When a (100) film of PdCuGa (about 8 Å thick) is calculated with PBEsol, the work function is 4.55 eV. When the (101) surface of TiTaSi (P4/nmm) (9.6 Å film) is calculated with MVS, the work function is 3.31 eV. We ran r2SCAN on a Fr2NbBr6(110) slab (#225) (3.8 Å film) and found that its work function is 4.09 eV. When the (100) surface of Ta6CrRu (I4/mmm) (8.9 Å film) is calculated with vdW-DF-cx, the work function is 4.24 eV.